r2SCAN+rVV10 gives CaGeP2S6 [P21] a magnetic moment per atom of 0.00 μB per atom.
HSE06 predicts that KClF2 [R-3m] (remark: without LO-TO splitting) has a top zone-centre optical mode of 481 cm-1.
r2SCAN gives ordered Rb0.5Li0.5I [Pna21, no. 33] a theoretical density of 3.46 g/cm3, a decomposition energy (negative if stable) of 34 meV atom⁻¹ and a cohesive energy of 2.74 eV per atom.
r2SCAN gives CaMgCdN2 [P3m1, no. 156] a r2SCAN electronic dielectric constant of 7.26.